DFT results

Q: What does rVV10 give for Hf substituting for Sn (6-fold site) in Sn3O4 [P21/c] (1 in 12)?
A: The ΔE_sub is -5.42 eV.

Task: estimate the r2SCAN meta-GGA result for vanadium replacing Zn in stannite Cu2ZnGeS4 (1 in 4) (remark: doubtful: the moment doesn't fit the electron count, so bands are partly filled on this k-mesh).
Answer: total spin moment ms of the cell 2.767 μ_B and largest atomic spin magnetic moment 2.018 μ_B

Task: estimate the r2SCAN+rVV10 result for Fe substituting for Mn in WMn2 [Fd-3m] (1 in 16).
Answer: ΔE_sub 0.26 eV

Task: estimate the r2SCAN+SOC result for Ga substituting for Al in LaPtNiAl [R3m] (1 in 8) (remark: doubtful: it includes the strain energy of another functional's geometry).
Answer: ΔE_sub 0.25 eV

Q: What does HSE06 hybrid DFT give for SrAg3Ga9 [P-1]?
A: The electronic density of states near the Fermi level (within about 0.4 eV) is 0.291 states/eV per atom.

Task: estimate the r2SCAN+rVV10 result for a neutral missing Cu atom (9-fold site) in La3Cu3Al [P21/m] (28-atom cell).
Answer: electronic density of states near the Fermi level (within about 0.4 eV) 0.855 states/eV per atom

Q: What does r2SCAN+rVV10 give for Ag substituting for Zn (site 2 of 5) in Ca2NiZn7 [C222] (1 in 21) (remark: doubtful)?
A: The ΔE_sub is 0.25 eV.

Task: estimate the GGA-PBEsol result for the (11-20) face of ZrTiNb2N4 [P3m1] (6.0 Å film).
Answer: surface energy σ 2.76 J/m^2